Simulation summary

PBEsol Born charges gives the cell's unreacted Ge-H bonds (8, held in place) around the step Si2H6(g) → Si2H5* + H* (at two bonded surface atoms (bare Ge and bare Ge)) on otherwise H-covered Ge(110) (1.4 nm² cell) (remark: not checked against measurements; the product may have lower forms; rough, from few k-points) a summed infrared intensity of their stretches (after the step, field normal to the surface) of 90 km/mol.

B2GP-PLYP-D3(BJ)//ωB97X-D3(BJ) predicts that the gas-phase dissociation HfCl2(OMe) → HfCl(OMe) + Cl (remark: not checked against measurements; the spin-orbit correction may lower a closed shell slightly too much) has a bond dissociation energy at 0 K of 5.10 eV.

HSE06 hybrid DFT predicts that a Si vacancy near the interface of SiO2 on 4H-SiC(11-20) (2.2 Å into the 4H-SiC from interface 2, at a site bonded to 4 C) (remark: one site in one model; the defect moves or rebonds away from this site; includes a wider rearrangement of the stack; this method missed its lab check) has an effective correlation energy U (charge +1) of 1.31 eV, an effective correlation energy U (charge 0) of -0.41 eV and an effective correlation energy U (charge -1) of 1.10 eV.

DD-PBE0 on HSE06 geometries predicts that a sulfur substitutional neighboring a carbon substitutional (S_Si–C_Si) in c-Si (charge +1, spin 1/2, about C3v symmetry, nucleus: Si with 4 Si at 2.36 Å, 7.19 Å from the atom with the most spin, mean of 3 alike) (remark: sensitive to the k-mesh; the isotropic part lacks core polarization) has an isotropic ²⁹Si hyperfine coupling a of -2.87 MHz and an axial ²⁹Si hyperfine coupling b (A∥ = a + 2b) of -0.95 MHz.

HSE06 hybrid DFT predicts that polar orthorhombic (Pca21) ZrO2 with Ti on 18.8% of the cation sites (stress-free, one quasi-random Zr26Ti6O64 cell, single domain, axis 1 the long one and 3 along the polarization as counted from fluorite) (remark: not checked against measurements; uncertain, as one strain is very soft) has a piezoelectric constant d31 of -29.4 pm/V, a piezoelectric constant d32 of -1.4 pm/V, a piezoelectric constant d15 of -34.4 pm/V and a piezoelectric constant d24 of 6.3 pm/V.

r2SCAN on PBEsol geometries predicts that In on Mo's site at the 1/2⟨111⟩ 71° mixed dislocation in Mo (Im-3m) (Burgers vector 1/2⟨111⟩, line along ⟨111⟩, glide plane (110), one defect per 8.1 Å of line) (remark: this method missed its lab check in other metals) has a binding energy to the dislocation (positive if they attract) of 0.90 eV.

r2SCAN meta-GGA gives an O atom (bonded to 2 In, 1 Ga and 1 Zn; 3.91 Å from the defect) at an O vacancy holding one H (charge -1; as H on metal; the missing O was bonded to 1 In, 1 Ga and 2 Zn; nearest metals In at 1.9 Å, Ga at 1.9 Å, Zn at 2.4 Å, Zn at 2.4 Å and Zn at 3.4 Å) in a-In–Ga–Zn–O with cation ratio In:Ga:Zn = 2:1:3 (remark: such values missed their lab check; a learned potential made the glass; it may ionize in a larger cell; metals trap two of the electrons, and in HSE06 such forms are almost never as stable as charge +1) a quadrupole coupling C_Q of ¹⁷O of 1.40 MHz and a field-gradient asymmetry η of 0.56.

RPBE-D3(0) on r2SCAN+rVV10 geometries predicts that one N2 molecule on free-standing monolayer 1H-MoS2 with one Mo vacancy (remark: r2SCAN+rVV10 missed its lab check on the few such cases measured) has an adsorption energy (in its physisorption well, negative if bound) of -0.105 eV.

LAK + Boltzmann transport with a constant mean free path predicts that NbPS (Immm, no. 71) (r2SCAN structure, axes a < b < c) (remark: the same calculation in r2SCAN missed its lab check; so anisotropic that a polycrystal's value can lie far from the mean) has an apparent carrier density from the size of the mean Hall coefficient at 295 K of 1.56 ×10²² cm⁻³ and a Hall mobility at 295 K per nm of mean free path of 1.69 cm²/(V s).

PBEsol on rescaled r2SCAN geometries predicts that NbAl3 (I4/mmm, no. 139) has a formation energy of -0.4 eV/atom.

r2SCAN meta-GGA gives ZnO (hexagonal, P63mc) with 6.25% Lu occupancy on the Zn site (2.6×10²¹ cm⁻³) (periodic array of neutral dopants, at the undoped r2SCAN lattice, no spin-orbit coupling) (remark: the same calculation in HSE06 missed its lab check) a computed change in the band gap (undoped host with as many electrons in jellium) of -0.057 eV, a rise of the absorption edge (undoped host with as many electrons in jellium) of 1.958 eV, an optical effective mass (undoped host with as many electrons in jellium) of 0.583 m_e and a unscreened plasma energy (undoped host with as many electrons in jellium) of 2.50 eV.

harmonic transition-state theory on RPBE//rev-vdW-DF2 gives the reaction SiClF2* → SiF2* + Cl* on Si-terminated Mo5Si3(110) a log10 of the forward rate constant in s⁻¹ (200 °C) of 10.9, a log10 of the forward rate constant in s⁻¹ (300 °C) of 11.3, a log10 of the forward rate constant in s⁻¹ (400 °C) of 11.5 and a log10 of the backward rate constant in s⁻¹ (300 °C, per site at unit coverages) of 5.8.

transition-state theory on PBEsol with r2SCAN+rVV10's prefactor gives a Mo adatom on Mg(0001) (remark: the same calculation in r2SCAN+rVV10 missed its lab check on barriers; the prefactor is assumed, and may be tenfold off) a rate per path of exchange with a surface atom (25 °C) of 2.8e+09 s⁻¹, a rate per path of exchange with a surface atom (100 °C) of 9.2e+09 s⁻¹ and a rate per path of exchange with a surface atom (250 °C) of 3.6e+10 s⁻¹.

HSE06-D3(BJ)//r2SCAN+rVV10 predicts that H2 adsorbed on a full inhibitor layer of acetic acid (bound by AcOH + OH* → C2H3O2* + H2O; 4.1 per nm²) on amorphous TiO2 with 4.1 OH/nm² (1.46 nm² cell) (remark: r2SCAN+rVV10 missed its lab check on layers' densities and losses; one patch of a glass that a learned potential made) has a molecular adsorption energy (negative if bound) of -0.09 eV.

transition-state theory on optB88-vdW//r2SCAN+rVV10 predicts that the reaction SiH3Cl → SiH3* + Cl* on bare Si0.5Ge0.5(100), with buckled dimers (p(2×2)) (1.22 nm² cell, gas at 10 Pa) (remark: r2SCAN+rVV10 missed its lab check on sticking probabilities; a lower path may exist; no saddle was found; one random arrangement of the alloy) has a log10 of the forward rate per site in s⁻¹, ignoring the reverse reaction (250 °C) of 4.5.

r2SCAN meta-GGA predicts that YMgCu4 (F-43m) (remark: not checked against measurements) has a share of the Fermi surface area (open sheets) of 99 %.

HSE06-D3(BJ)//r2SCAN+rVV10 gives the reaction O-[C3H9Si]* + Ru(EtCp)2 → O-Ru(EtCp)* + [C3H9Si]EtCp (Ru(EtCp)2 = bis(ethylcyclopentadienyl)ruthenium) at a full inhibitor layer of (dimethylamino)trimethylsilane (bound by SiMe3(NMe2) + H* → SiC3H9* + C2H7N; 2.8 per nm²) on amorphous SiO2 with 4.1 OH per nm² (1.45 nm² cell) (remark: not checked against measurements; from a constrained structure, not a true saddle; one patch of a glass that a learned potential made; the slab has a lower form) a transition-state energy (relative to the separated reactants) of 4.41 eV and an activation barrier (from the adsorbed state) of 5.11 eV.

r2SCAN+rVV10 gives a short-circuited IrAl/PbTiO3/IrAl (001) heterostructure with Ir-terminated IrAl and with PbTiO3 in the tetragonal P4mm phase (17 cation planes thick, ending in TiO2, CsCl-type IrAl strained to fit the film, abrupt single-domain model, planes counted from the interface that the polarization points away from) (remark: not checked against measurements; the electrode is strained by up to 8.3%) a mean cation Bader charge in cation plane 1 of 2.22 e, a mean cation Bader charge in cation plane 2 of 1.44 e, a mean cation Bader charge in cation plane 3 of 2.30 e, a mean cation Bader charge in cation plane 4 of 1.43 e, a mean cation Bader charge in cation plane 5 of 2.30 e and a mean cation Bader charge in cation plane 6 of 1.43 e.

scalar-relativistic MP2 gives the N + Zr system (two neutral atoms in free space) (lowest electronic state found, head-on collision, by centre-of-mass energy) (remark: not checked against measurements) a distance of closest approach (at 1 eV) of 1.285 Å, a distance of closest approach (at 3 eV) of 1.250 Å, a distance of closest approach (at 10 eV) of 1.160 Å, a distance of closest approach (at 30 eV) of 1.021 Å, a distance of closest approach (at 300 eV) of 0.626 Å and a distance of closest approach (at 1000 eV) of 0.4157 Å.

RPBE + dilute-defect thermodynamics gives Si vacancy in Ni3Si (Pm-3m) (remark: the same calculation in r2SCAN missed its lab check on diffusion in compounds; uses lower magnetic states in which it wasn't relaxed) an effective (Arrhenius) formation energy at 300 °C (stoichiometric crystal) of 1.94 eV, an effective (Arrhenius) formation energy at 300 °C (0.2 at.% excess Ni) of 1.16 eV and an effective (Arrhenius) formation energy at 300 °C (0.2 at.% excess Si) of 2.71 eV.

HSE06 on r2SCAN geometries gives an In atom (neighbours O at 2.08, 2.16, 2.18, 2.21, 2.28 and 2.31 Å; nearest metal Zn at 3.04 Å; 4.99 Å from the defect) at an O vacancy (charge +1; the missing O was bonded to 4 Zn; nearest metals Zn at 1.9 Å, Zn at 1.9 Å, Zn at 2.0 Å, Zn at 2.4 Å and Zn at 3.4 Å) in amorphous In-Zn mixed oxide with a molar In-to-Zn ratio of 1:2 (remark: not checked against measurements; a learned potential made the glass; it may ionize in a larger cell; this method's Ga and In couplings were 30 to 70% too small in two measured radicals; the isotropic part lacks core polarization; this form is never the stable one in HSE06) an isotropic ¹¹⁵In hyperfine coupling of 69.4 MHz, a principal ¹¹⁵In hyperfine value (smallest in size) of 67.9 MHz, a principal ¹¹⁵In hyperfine value (middle in size) of 67.9 MHz and a principal ¹¹⁵In hyperfine value (largest in size) of 72.3 MHz.

B3LYP-D4/C-PCM predicts that the first transition state in the aqueous cleavage of the Si-N bond of Si(OH)2-NH in the ring Si(OH)2NH(SiH2NH) (a cluster model of silicon nitride) by HF2⁻ (3 further explicit waters, etchant at 1 mol/L, associative path; at this point: Si-F forms) has a Si-N distance (bond to the leaving group) of 1.833 Å, a magnitude of the imaginary frequency of 114 cm-1, a Si-F distance (forming bond) of 2.493 Å and an angle between the forming bond and the bond to the leaving group of 82 degrees.

r2SCAN+rVV10 on r2SCAN geometries gives an isolated Li atom dissolved in compacted a-SiO2 (charge 0, mean over cells) (remark: not checked against measurements; the glass is a bond-switching model; charge or spin leaves the guest in some cells) a barrier to migrate 10 Å from its lowest site of 0.89 eV.

rev-vdW-DF2 on r2SCAN+rVV10 geometries gives the reaction B-O + H2O → B-OH + H-O of one molecule with one B-O bond in borophosphosilicate glass (Si28B6P4O75, B:P:Si = 3:2:14) (at one 1.36 Å bond picked for a low transition state, with the attacked B bonded to 3 O, and the leaving O to 1 B and 1 Si at an angle of 160° to the bond) (remark: the same calculation in r2SCAN+rVV10 missed its lab check on reaction energies; the glass is a bond-switching model) a reaction energy (from the free gas and the empty glass, negative if favourable) of -0.56 eV.